{"compound": "BaCO₃", "space_group": "R3m", "system": "biaxially strained by +0.5% in the (0001) plane", "method": "HSE06+BSE", "binding energy Eb of the lowest-energy direct exciton [eV]": 2.139, "n at 589 nm including e–h interaction": 1.784, "measured": "unstrained BaCO3 (Pnma): refractive index 1.6 (pigment)"}
{"compound": "K₂ScBO₄", "space_group": "I-4", "method": "HSE06+BSE", "binding energy Eb of the lowest-energy direct exciton [eV]": 0.776, "n at 589 nm including e–h interaction": 1.817}
{"compound": "AuC4N3", "space_group": "Ima2", "method": "HSE06+BSE", "binding energy Eb of the lowest-energy direct exciton [eV]": 1.430, "spectral position of the lowest-energy bright exciton [eV]": 3.204, "n at 589 nm including e–h interaction": 2.239}
{"compound": "K₂CN₂", "space_group": "C2/m", "method": "HSE06+BSE", "binding energy Eb of the lowest-energy direct exciton [eV]": 1.118, "n at 589 nm including e–h interaction": 1.827}